First-principles data

When PtRhCa6 (space group P-31c) is calculated with MS-PBEl, the DOS within ~0.4 eV of E_F is 0.544 states/eV per atom.
When SnY2C (space group R-3m) is calculated with DFT-PBEsol (remark: without LO-TO splitting), the highest phonon wavenumber at q = 0 (without LO–TO splitting) is 456 1/cm.
When a Se dopant on an O site (next to 4 In) in ordered In1.5Al0.5O3 (space group P-6m2) (substitution level 1/18) is calculated with DFT-HSE06 (remark: doubtful: it includes the strain energy of another functional's geometry), the substitution energy E_sub is 2.55 eV.
We ran PET-MAD-S 1.6 (machine-learned potential) on a neutral interstitial B atom in In7AuSr2 (space group P4mm) (30-atom host supercell, chemical potentials taken from the elemental phases) and found that its defect formation enthalpy ΔH_f is 2.82 eV.
When a neutral Ti vacancy (7-fold site) in Ti2Ni2Sn (space group P42/mnm) (40-atom cell) is calculated with DFT-HSE06, the DOS within ~0.4 eV of E_F is 0.418 states/eV per atom.
We ran DFT (LDA) on a Bi dopant on a vanadium site (next to 6 Se) in ordered MoVS1.5Se2.5 (space group P3m1) (substitution level 1/6) and found that its DOS within ~0.4 eV of E_F is 0.398 states/eV per atom, its spin polarization near E_F is -6.12 %, its net μ_spin per cell is 1.552 Bohr magnetons and its maximum local spin moment is 0.554 Bohr magnetons.
We ran HISS on a (110)-oriented InAu5Ca4 surface (space group P4/mmm) (t_film = 10.1 Å) (remark: doubtful: it includes the strain energy of another functional's geometry) and found that its surface energy γ is 0.56 J m-2.
We ran SCAN+rVV10 on a Pd dopant on a Nb site in Rh3Nb (space group Pm-3m) (doped with 25% palladium) and found that its DOS within ~0.4 eV of E_F is 0.905 states/eV per atom.
We ran DFT (LDA) on a P dopant on an As site in ZnCa2NAs (space group P4/mmm) (doped with 25% phosphorus) and found that its DOS within ~0.4 eV of E_F is 0.111 states/eV per atom.
When Ni3CoFe (space group P3m1) is calculated with DFT-HSE06, the DOS within ~0.4 eV of E_F is 0.467 states/eV per atom, the spin polarization near E_F is -53.30 % and the maximum local spin moment is 3.183 Bohr magnetons.
We ran DFT-r2SCAN on ordered CsNa0.5Li0.5GeF6 (space group C2) and found that its volume per atom is 17.7 Å3/atom.
We ran DFT-PBEsol on PtSrO3 (space group Cmcm) and found that its Debye temperature from elastic wave velocities is 412.3 K.